First-principles data

DFT (PBEsol) predicts that Mg2SeS (P-4m2) (-3% uniaxial strain along [100], other dimensions held) (remark: doubtful) has a direction-averaged hole mass mh (harmonic mean) of 0.570 m_0.

DFT (PBEsol) predicts that Mn2NiPdAl4 (Pmmm, #47) (+1.5% equibiaxial strain in (001)) has an average volume per atom of 13.0 Å³ per atom.

DFT (PBEsol) predicts that AuBiTe (C2/c) (on the lattice of AuSbTe) (remark: doubtful: it relaxed to a cell whose proportions differ from the given one's by over 8%) has a density of electronic states g(E) within roughly 0.4 eV on either side of the Fermi level of 0.356 states/eV per atom.

GW (G0W0 from r2SCAN) gives PdO2F2 (P-1, #2) (at 1 gigapascals) a computed band gap of 2.60 eV.

TM predicts that RuFe2ZnC (P4/mmm, #123) has an average volume per atom of 11.3 Å³ per atom.

r2SCANh gives AgSc2AsSe2 (I-4m2, #119) an average volume per atom of 27.8 Å³ per atom.

DFT (r2SCAN) gives Li2MgBr4 (Cmmm, #65) (remark: doubtful) a direction-averaged hole mass mh (harmonic mean) of 0.987 m_0.

hybrid DFT (HSE06) predicts that columbite-type SnO2 (uniaxial strain ε = +2.4% along [001]) has a longest Sn bond length in the first coordination shell of 2.097 Å and an avg. transverse strain εT of -0.744 %.

AM05 predicts that FeCoPt (P6_3/mmc, #194) (remark: doubtful: it includes the strain energy of another functional's geometry) has a formation energy per atom of -0.07 eV per atom.

GAM predicts that PbCoS2 (P4/nmm, #129) (magnetic ordering: ferromagnetic) (remark: doubtful: it includes the strain energy of another functional's geometry) has a formation energy per atom of 0.05 eV per atom.

DFT (PBEsol) predicts that CoPt3GeSi3 (Pm, #6) (-1.6% equibiaxial strain in (010)) has a density of electronic states g(E) within roughly 0.2 eV on either side of the Fermi level of 0.267 states/eV per atom, a strain-induced change in total energy of 5.751 meV/atom and a direction-averaged in-plane stress σip (positive for tension) of -4.051 GPa.

DFT (r2SCAN) predicts that Co2NiGa (P4/mmm) (on the lattice of Pt2NiGa) has a net spin moment of 0.97 Bohr magnetons per atom.

DFT (r2SCAN) gives Cr5Ni3 (Cmmm, #65) a bulk modulus of 263 GPa.

DFT (r2SCAN) gives RuIn3 (P4_2/mnm, #136) (+3% equibiaxial strain in (110)) an average volume per atom of 23.5 Å³ per atom.

SG4 gives ZnPbTe2 (P4/mmm, #123) a frequency of the lowest Γ-point optical mode (negative values denote imaginary frequencies) of -68.47 cm⁻¹.

optPBE-vdW gives Mg5Lu (P4/mmm, #123) a R at 589 nm of 80.15 %, a n(589 nm) of 1.648, an optical constant k at λ = 589 nm of 5.119, a n(193 nm) of 0.316 and an optical constant k at λ = 193 nm of 1.389.

SCAN+rVV10 gives ZrCoZn5 (P4/mmm, #123) (biaxially strained by -2.4% in the (001) plane, cell otherwise fixed) a density of electronic states g(E) within roughly 0.2 eV on either side of the Fermi level of 0.614 states/eV per atom.

DFT (r2SCAN) gives SrAl2HfO6 (R32, #155) a ρ of 6.803 g/cm³, an average nearest-neighbor distance ⟨dNN⟩ of 1.953 Å, a lattice constant a of 5.250 Å, a c lattice constant of 12.76 Å and a ⟨d⟩ from the Hf site to its 3 NNs of 2.045 Å.

vdW-DF2 predicts that COSe (R3m, #160) (at the lattice parameters of COS) has a C33 of 73.66 GPa, a C44 of 3.79 GPa and a ν_VRH of 0.310.

DFT (PBEsol) gives CaAuAs (P6_3mc, #186) a formation energy per atom of -0.89 eV per atom.

DFT (r2SCAN) predicts that Zn2Cd4Se3Te3 (Cm, #8) has a computed minimum direct energy gap of 0.985 eV.

DFT (PBEsol) predicts that Ca3Ti2O7 (Imm2) (remark: doubtful) has a me* of 1.09 m_0.

PET-MAD-S 1.6 (machine-learned potential) gives BaHgAsF (P4/nmm, #129) (at 3 gigapascals) an average volume per atom of 22.2 Å³ per atom.

DFT (r2SCAN) gives SrTaNO2 (Ima2) (-4.5% biaxial strain in the (001) plane, other dimensions held) a computed band gap of 1.35 eV. Experiment gives unstrained SrTaNO2 (I4/mcm) a band gap of 2.1 eV.